compound & symmetry & functional & calculated direct band gap [eV] \\
\hline
rhombohedral BiAlO3 & R3c & evGW0@PBEsol & 4.082 \\